Calculated properties

Q: What does HSE06 give for LuAuAl [P31m]?
A: The density of states within about 0.4 eV of the Fermi level is 0.397 states/eV per atom.

Task: estimate the r²SCAN+SOC result for a Bi-on-Al substitution (next to 6 Al and 8 Ru) in tetragonal Al₃Ru₂ [I4/mmm] (1 out of 15).
Answer: density of states within about 0.4 eV of the Fermi level 0.218 states/eV per atom

Q: What does HSE06 give for Hf₂CrSi₂ [P4/mbm, No. 127]?
A: The density of states within about 0.4 eV of the Fermi level is 0.309 states/eV per atom.

Task: estimate the r²SCAN+SOC result for NbPd₆Zn [P4/mmm, No. 123].
Answer: density of states within about 0.4 eV of the Fermi level 0.468 states/eV per atom

Q: What does PBEsol give for the neutral V_{Te} defect (4-fold site) in NiAuTe₄ [P2/m, No. 10] (24-atom supercell)?
A: The density of states within about 0.4 eV of the Fermi level is 0.533 states/eV per atom.

Q: What does r²SCAN+SOC give for the neutral Cᵢ defect in VMo₂ [I4/mmm, No. 139] (27-atom supercell)?
A: The density of states within about 0.4 eV of the Fermi level is 0.527 states/eV per atom.

Task: estimate the r2SCAN result for the neutral V_{C} defect in Ti₃ZnC₂ MAX phase (48-atom supercell).
Answer: density of states within about 0.4 eV of the Fermi level 0.472 states/eV per atom

Task: estimate the LDA result for the neutral Mgᵢ defect in MgCu₆O₈ [Fm3̄m, No. 225] (30-atom supercell).
Answer: density of states within about 0.4 eV of the Fermi level 0.405 states/eV per atom

Q: What does r2SCAN give for the As_{Ge} defect (site 2 of 6) in PbSi₅Ge₆ [P3m1, No. 156] (site fraction 1/18)?
A: The density of states within about 0.4 eV of the Fermi level is 0.189 states/eV per atom.

Task: estimate the r²SCAN+SOC result for Ir substituting for Ru in RuO2 [Pa-3] (1 in 8).
Answer: density of states within about 0.4 eV of the Fermi level 0.460 states/eV per atom

Task: estimate the r²SCAN+D3(BJ) result for Te substituting for Sb (next to 4 In) in In4AlAs3Sb2 [R3m] (1 in 8) (remark: doubtful).
Answer: density of states within about 0.4 eV of the Fermi level 0.128 states/eV per atom

Q: What does r2SCAN give for Sc6Sb2As3Te [C2/m]?
A: The density of states within about 0.4 eV of the Fermi level is 0.277 states/eV per atom.

Q: What does MS-B86bl give for Sc₂Hf₃NbN₆ [C2/m, No. 12]?
A: The density of states within about 0.4 eV of the Fermi level is 0.248 states/eV per atom.

Task: estimate the PBEsol result for the Ag_{Au} defect in CaMg₂Au₂ [P2/m, No. 10] (site fraction 1/12).
Answer: density of states within about 0.4 eV of the Fermi level 0.460 states/eV per atom

Task: estimate the r2SCAN result for the neutral V_{Ir} defect (next to 5 Ir and 7 Rh) in Ir₂Rh₃ [P1̄, No. 2] (30-atom supercell).
Answer: density of states within about 0.4 eV of the Fermi level 1.134 states/eV per atom

Q: What does MS1 give for the B_{C} defect in CaFeCoC₂ [I4̄m2, No. 119] (dopant: B, 10%)?
A: The density of states within about 0.4 eV of the Fermi level is 0.382 states/eV per atom.

Task: estimate the LDA result for a neutral Sb vacancy (next to 4 In) in In4BSb5 [Cm] (30-atom cell).
Answer: density of states within about 0.4 eV of the Fermi level 0.216 states/eV per atom

Q: What does PBEsol give for P substituting for Si (site 4 of 5) in Mo2Si5C7 [R3m] (5% P)?
A: The density of states within about 0.4 eV of the Fermi level is 0.256 states/eV per atom.

Task: estimate the rev-vdW-DF2 result for Sc₅Ga₂Si [Fmmm, No. 69].
Answer: density of states within about 0.4 eV of the Fermi level 1.152 states/eV per atom

Task: estimate the TM result for Sr₄SnP [P4/mmm, No. 123].
Answer: density of states within about 0.4 eV of the Fermi level 0.408 states/eV per atom

Q: What does optB88-vdW give for the Sn_{Ir} defect in A15 Mo₃Ir (site fraction 1/8)?
A: The density of states within about 0.4 eV of the Fermi level is 1.036 states/eV per atom.

Q: What does PBEsol give for the neutral V_{Mo} defect (14-fold site) in Ta₂Mo₃ [I4/mmm, No. 139] (25-atom supercell)?
A: The density of states within about 0.4 eV of the Fermi level is 0.707 states/eV per atom.

Task: estimate the HSE06 result for the S_{Te} defect in Y₁₀In₃Te₃ [P6̄2m, No. 189] (site fraction 1/6).
Answer: density of states within about 0.4 eV of the Fermi level 0.537 states/eV per atom

Task: estimate the r2SCAN result for the Nb_{W} defect (next to 10 Si) in TaW₃GeSi₇ [P4mm, No. 99] (dopant: Nb, 16.7%).
Answer: density of states within about 0.4 eV of the Fermi level 0.219 states/eV per atom

Q: What does vdW-DF2 give for VPt₈ [I4/mmm, No. 139]?
A: The density of states within about 0.4 eV of the Fermi level is 1.067 states/eV per atom.

Q: What does BEEF-vdW give for Sr2IrPt3Al4 [C222]?
A: The density of states within about 0.4 eV of the Fermi level is 0.469 states/eV per atom.

Q: What does TM give for the Ru_{W} defect in WAs₂ [C2/m, No. 12] (site fraction 1/12)?
A: The density of states within about 0.4 eV of the Fermi level is 0.384 states/eV per atom.

Task: estimate the r²SCAN+SOC result for the Ti_{V} defect in V₂MoMn [Fm3̄m, No. 225] (dopant: Ti, 12.5%).
Answer: density of states within about 0.4 eV of the Fermi level 0.726 states/eV per atom

Q: What does HSE12 give for the neutral V_{Ir} defect (site 1 of 2) in ZrTaIr₆ [P4/mmm, No. 123] (32-atom supercell)?
A: The density of states within about 0.4 eV of the Fermi level is 0.384 states/eV per atom.

Q: What does HSE06 give for the neutral Vac_{V} defect in VIrO₅ [C2/c, No. 15] (28-atom supercell)?
A: The density of states within about 0.4 eV of the Fermi level is 0.046 states/eV per atom, the spin polarisation near the Fermi level is 76.43 %, the net spin moment of the cell is 3 μB and the largest spin moment on one atom is 0.888 μB.

Task: estimate the TM result for Sc₄PtIn₃ [P4/mmm, No. 123].
Answer: density of states within about 0.4 eV of the Fermi level 0.814 states/eV per atom

Task: estimate the r2SCAN result for NbPd₁₂Sn₃ [P4/mmm, No. 123].
Answer: density of states within about 0.4 eV of the Fermi level 0.350 states/eV per atom